| formula | space group | theory | result |
|---|---|---|---|
| LiCuTe | P4/nmm | r2SCAN+rVV10 | crystal density 5.85 g/cm^3; E_hull (compound itself excluded from the hull) 36 meV atom⁻¹; cohesive energy Ec 3.34 eV/atom |
| C6O3N6 | P63/m | r2SCAN+rVV10 | crystal density 1.77 g/cm^3; E_hull (compound itself excluded from the hull) 238 meV atom⁻¹; cohesive energy Ec 5.77 eV/atom |
| CuInAl4S8 | F-43m | r2SCAN | crystal density 3.49 g/cm^3; E_hull (compound itself excluded from the hull) -2 meV atom⁻¹; cohesive energy Ec 4.26 eV/atom |
| Zr15PbO32 | P1, No. 1 | r2SCAN0 | crystal density 6.46 g/cm^3; E_hull (compound itself excluded from the hull) 19 meV atom⁻¹ |